First-principles data

CH3CH2I(ads) → CH3CHI(ads) + H(ads) on Ir(111) at a PF3 precoverage of 2.9 nm⁻², cell cross-section 1.03 nm^2; harmonic transition-state theory on r²SCAN+rVV10//rev-vdW-DF2 (remark: the same calculation in rev-vdW-DF2 missed its lab check on clean surfaces' barriers; further bonds break past the saddle); log10 of the forward rate constant in s⁻¹ at 200 °C: 3.4; log10 of the forward rate constant in s⁻¹ at 300 °C: 4.9; log10 of the forward rate constant in s⁻¹ at 400 °C: 6.0
HCHO(ads) → HCO(ads) + H(ads) on Mo(110) at a N(CH3)2 precoverage of 4.5 nm⁻², cell cross-section 1.12 nm^2; harmonic transition-state theory on r²SCAN+rVV10//rev-vdW-DF2 (remark: the same calculation in rev-vdW-DF2 missed its lab check on clean surfaces' barriers; the layer rearranges into a higher form than its reference, and a lower one may exist); log10 of the forward rate constant in s⁻¹ at 200 °C: 8.7; log10 of the forward rate constant in s⁻¹ at 300 °C: 9.4; log10 of the forward rate constant in s⁻¹ at 400 °C: 10.0; common logarithm of the rate constant of the back reaction in s⁻¹ per site, at 300 °C and unit coverages: 2.4
surface step SiF* + H* → HF* + Si* over Co/Si-terminated CoSi2(110); harmonic transition-state theory on optB88-vdW//rev-vdW-DF2 (remark: the same calculation in rev-vdW-DF2 missed its lab check on barriers); log10(k_f/s⁻¹) at 200 °C, per site at unit coverages: -11.5; log10(k_f/s⁻¹) at 300 °C, per site at unit coverages: -7.2; log10(k_f/s⁻¹) at 400 °C, per site at unit coverages: -4.1; common logarithm of the rate constant of the back reaction in s⁻¹ per site, at 300 °C and unit coverages: 6.4
reaction HCOOH* + Cl* → HCOO* + HCl* on the Rh(100) surface; harmonic transition-state theory on r²SCAN+rVV10//rev-vdW-DF2 (remark: the same calculation in rev-vdW-DF2 missed its lab check on barriers; freeing the products takes more than this barrier; probably too high; no saddle, and the path may rise further; a reactant or product has no intact minimum); log10(k_f/s⁻¹) at 200 °C, per site at unit coverages: 2.5; log10(k_f/s⁻¹) at 300 °C, per site at unit coverages: 4.5; log10(k_f/s⁻¹) at 400 °C, per site at unit coverages: 5.9
the reaction Al(CH3)2Cl* → Al(CH3)2* + Cl* on Al-terminated Ni2Al3(10-11); harmonic transition-state theory on rev-vdW-DF2 (remark: this method missed its lab check on barriers); log10 of the forward rate constant in s⁻¹ at 200 °C: 10.1; log10 of the forward rate constant in s⁻¹ at 300 °C: 10.5; log10 of the forward rate constant in s⁻¹ at 400 °C: 10.9; common logarithm of the rate constant of the back reaction in s⁻¹ per site, at 300 °C and unit coverages: 9.5; log10 of the reactive sticking probability at 300 °C: 0.0
cyclo[CCHCHCHCH](a) → CHCHCHCHC(a) step on a RuAl(110) slab with mixed Al–Ru termination; harmonic transition-state theory on rev-vdW-DF2 (remark: this method missed its lab check on barriers); log10 of the forward rate constant in s⁻¹ at 200 °C: 8.1; log10 of the forward rate constant in s⁻¹ at 300 °C: 9.0; log10 of the forward rate constant in s⁻¹ at 400 °C: 9.6; log10 of the reverse rate constant in s⁻¹ at 300 °C: 4.6
reaction Ni(acac)2* → Ni(acac)* + acac* on Ni/Si-terminated NiSi(111) precovered with 3.9 CH3 per nm², 1.54 nm² cell, acac: acetylacetonate; harmonic transition-state theory on optB88-vdW//rev-vdW-DF2 (remark: the same calculation in rev-vdW-DF2 missed its lab check on clean surfaces' barriers; the path may rise further; a lower path may have been missed; only an estimate, as no saddle converged; may be too fast, as any rise to the separated fragments isn't counted; DFT didn't follow the whole path); log10 of the forward rate constant in s⁻¹ at 200 °C: 10.3; log10 of the forward rate constant in s⁻¹ at 300 °C: 10.9; log10 of the forward rate constant in s⁻¹ at 400 °C: 11.3
MoI3* → MoI2* + I* on the Si-terminated Mo5Si3(110) surface; harmonic transition-state theory on r²SCAN+rVV10//rev-vdW-DF2 (remark: the same calculation in rev-vdW-DF2 missed its lab check on barriers; close to its periodic image, so may depend on the cell's size; the barrier may be too low, as DFT didn't follow the whole path); log10 of the forward rate constant in s⁻¹ at 200 °C: 9.0; log10 of the forward rate constant in s⁻¹ at 300 °C: 9.6; log10 of the forward rate constant in s⁻¹ at 400 °C: 10.0; common logarithm of the rate constant of the back reaction in s⁻¹ per site, at 300 °C and unit coverages: 4.8
decomposition of surface-bound COOH to surface-bound CO and OH on aluminum-terminated NiAl(100); harmonic transition-state theory on optB88-vdW//rev-vdW-DF2 (remark: the same calculation in rev-vdW-DF2 missed its lab check on barriers); log10 of the forward rate constant in s⁻¹ at 200 °C: 7.3; log10 of the forward rate constant in s⁻¹ at 300 °C: 8.3; log10 of the forward rate constant in s⁻¹ at 400 °C: 9.1; common logarithm of the rate constant of the back reaction in s⁻¹ per site, at 300 °C and unit coverages: -4.4
the reaction Cu(hfac)(cod)* → Cu(CF3C(O)CC(CF3)O)(cod)* + H* on Al-terminated θ-CuAl2(001) precovered with 3.8 CH3 per nm², 1.83 nm² cell, cod: 1,5-cyclooctadiene, hfac: hexafluoroacetylacetonate; harmonic transition-state theory on optB88-vdW//rev-vdW-DF2 (remark: the same calculation in rev-vdW-DF2 missed its lab check on clean surfaces' barriers; the surface itself rearranges; a bond is so stretched that an adsorbate may be little more than its pieces; an adsorbed state may be short-lived; it may split as it lands; the search may have missed a lower arrangement of the layer; may be too fast, as any rise to the separated fragments isn't counted); log10 of the forward rate constant in s⁻¹ at 200 °C: -12.3; log10 of the forward rate constant in s⁻¹ at 300 °C: -7.7; log10 of the forward rate constant in s⁻¹ at 400 °C: -4.5
elementary step CH3O* → HCHO* + H* at the Si/Ti-terminated (0001) surface of Ti5Si3; harmonic transition-state theory on rev-vdW-DF2 (remark: this method missed its lab check on barriers; the program warned about an electronic state); log10 of the forward rate constant in s⁻¹ at 200 °C: 4.1; log10 of the forward rate constant in s⁻¹ at 300 °C: 5.5; log10 of the forward rate constant in s⁻¹ at 400 °C: 6.5; common logarithm of the rate constant of the back reaction in s⁻¹ per site, at 300 °C and unit coverages: -0.9
splitting of surface-bound HI into hydrogen and iodine adatoms on the (0001) face of ruthenium already carrying 2.9 PF3 per square nanometer, cell cross-section 1.02 nm^2; harmonic transition-state theory on RPBE//rev-vdW-DF2 (remark: the saddle is mainly another motion than the bond's breaking); log10 of the forward rate constant in s⁻¹ at 200 °C: 12.3; log10 of the forward rate constant in s⁻¹ at 300 °C: 12.4; log10 of the forward rate constant in s⁻¹ at 400 °C: 12.4; common logarithm of the rate constant of the back reaction in s⁻¹ per site, at 300 °C and unit coverages: -5.4
reaction TiCpCl3* → TiCl3* + (Cp)* on Al-terminated γ-TiAl(110) precovered with 3.7 CH3CH(CH2)CH3 per nm², cell cross-section 1.37 nm^2; harmonic transition-state theory on optB88-vdW//rev-vdW-DF2 (remark: the same calculation in rev-vdW-DF2 missed its lab check on clean surfaces' barriers; the surface itself rearranges; the layer rearranges into a higher form than its reference, and a lower one may exist; may include a further rebuilding of the surface; no saddle, and the path may rise further; may be too fast, as any rise to the separated fragments isn't counted); log10 of the forward rate constant in s⁻¹ at 200 °C: -6.2; log10 of the forward rate constant in s⁻¹ at 300 °C: -3.1; log10 of the forward rate constant in s⁻¹ at 400 °C: -0.9; log10 of the reactive sticking probability at 300 °C, assuming no blocking by the layer: -14.2
splitting of surface-bound TiBr4 into surface-bound TiBr3 and one bromine adatom on the Si termination of C54-TiSi2(111) precovered with N(CH3)2 at an areal density of 3.7 nm⁻², cell cross-section 1.36 nm^2; harmonic transition-state theory on RPBE//rev-vdW-DF2 (remark: an adsorbed state may be short-lived; the surface itself rearranges; the layer rearranges into a higher form than its reference, and a lower one may exist; the barrier may be far too high, as the top wasn't joined to the reactant; no saddle, as the path falls straight to the products; may be too fast, as any rise to the separated fragments isn't counted); log10 of the forward rate constant in s⁻¹ at 200 °C: -17.6; log10 of the forward rate constant in s⁻¹ at 300 °C: -12.5; log10 of the forward rate constant in s⁻¹ at 400 °C: -8.9
reaction OH* → H* + O* on Si-terminated tetragonal WSi2(112) precovered with 14.5 O per nm², cell cross-section 1.24 nm^2; harmonic transition-state theory on RPBE//rev-vdW-DF2 (remark: the surface itself rearranges; the layer rearranges into a higher form than its reference, and a lower one may exist; the layer has a lower arrangement that the search missed; the layer rearranges into a lower form than its reference; may include a further rebuilding of the surface); log10 of the forward rate constant in s⁻¹ at 200 °C: -9.8; log10 of the forward rate constant in s⁻¹ at 300 °C: -5.9; log10 of the forward rate constant in s⁻¹ at 400 °C: -3.1
reaction Ir(cyclo[C(CHCH3)CHCHCHCH])(cod)* → Ir(cod)* + cyclo[C(CHCH3)CHCHCHCH]* on Al/Ir-terminated IrAl(110), cod: 1,5-cyclooctadiene; harmonic transition-state theory on RPBE//rev-vdW-DF2 (remark: an adsorbate's ring lies on the surface, and has nearly left its metal); log10 of the forward rate constant in s⁻¹ at 200 °C: 12.9; log10 of the forward rate constant in s⁻¹ at 300 °C: 13.0; log10 of the forward rate constant in s⁻¹ at 400 °C: 13.1